First-principles data

Zr-Ta-Ru-Al compound Zr2TaRu6Al3 [Cmmm] by r²SCAN → density 9.648 g/cm³, mean distance to the nearest neighbour 2.657 Å, lattice constant a 4.433 Å, lattice constant b 13.29 Å, lattice constant c 6.138 Å, mean distance from the Al site to its first shell of neighbours 2.808 Å
Mg2Hf4CN [P-3m1], on the lattice of Mg2Ti4CN by HSE12s → density of states within about 0.2 eV of the Fermi level 0.460 states/eV per atom
LiAgO2 (lithium silver oxide) [C2/m] by MS-PBEl → formation energy -0.76 eV/atom
half-Heusler HfPdSn [F-43m], +1.2% biaxial strain in the (111) plane by revM11 → theoretical band gap 3.99 eV
MoCdInF6 (molybdenum cadmium indium fluoride) [P312] by r²SCAN → magnetic moment 0.33 μB/atom
Na2AgAuS2 (sodium silver gold sulfide) [P-6m2] by MACE-MPA-0 (machine-learned potential) → volume 21.9 Å³/atom
EuIrGe2 (europium iridium germanide) [R-3m] by HSE12s (remark: doubtful: it relaxed to a cell whose proportions differ from the given one's by over 8%) → magnetic moment 1.74 μB/atom
L12 Ni3Ge, -4.5% biaxial strain in the (111) plane by rSCAN → mean Fermi velocity 1.758 10⁵ m/s
In3AlSbAs3 [Cm] by r²SCAN → theoretical smallest direct gap 0.214 eV
SrSnSSe [P4/mmm], on the lattice of SrPbSSe by WC (remark: doubtful: the gap is so narrow that the bands may be crossed or inverted) → theoretical smallest direct gap 0.031 eV
TiCo2Ni [P4/mmm] by r²SCAN (remark: doubtful) → volume 11.6 Å³/atom
1T-HfS2, +3% uniaxial strain along [1-100] by GW (G₀W₀@HSE06) → theoretical smallest direct gap 3.044 eV
Nb8AsP7 [Cmm2], at 6 GPa by PBEsol → volume 15.3 Å³/atom
Y3LuCo4 [Cm], at 7.5 GPa by PET-MAD-S 1.6 (machine-learned potential) → volume 18.1 Å³/atom
Mg-Pd-Cu compound MgPd2Cu [P4/mmm] by r²SCAN → volume 14.3 Å³/atom
Mg-Y-Co compound Mg2YCo2 [I4/mmm] by HSE06 (remark: without LO-TO splitting) → highest zone-center phonon 316 cm-1
BaSrMg3O5 (barium strontium magnesium oxide) [Imm2] by rigid-ion Morse (force field) → shear modulus (Hill average) 37.68 GPa, Young's modulus (Hill average) 100.1 GPa, highest zone-centre vibration of the computed cell 629.0 cm⁻¹, Poisson's ratio (Hill average) 0.328, longitudinal speed of sound in a polycrystal 5.690 km/s, transverse speed of sound in a polycrystal 2.877 km/s
KNaMgTe2 (potassium sodium magnesium telluride) [I-4m2] by LDA → volume 31.1 Å³/atom
Ca2TaNO3 [Cmcm] by PBEsol → formation energy -2.62 eV/atom
W2SeS2Te [P1] by rVV10 (remark: doubtful: it relaxed to a cell whose proportions differ from the given one's by over 8%) → electron effective mass 0.54 m_e
ZrPt2S2Te4 [P3m1], +2.25% biaxial strain in the (0001) plane, other dimensions held by r2SCAN+rVV10 → mean distance to the nearest neighbour 2.690 Å, shortest distance from Zr to its first shell of neighbours 2.897 Å, longest distance from Zr to its first shell of neighbours 2.901 Å
VPdSb (vanadium palladium antimonide) [F-43m], at 2.5 GPa by MACE-MPA-0 (machine-learned potential) → lowest optical phonon at the zone centre (negative if imaginary) 124.0 cm⁻¹
Hf-Mo-Ag compound Hf2MoAg [P4/mmm] by rev-vdW-DF2 → formation energy -0.13 eV/atom
Ra2SrS3 [Immm] by PBEsol → theoretical band gap 2.14 eV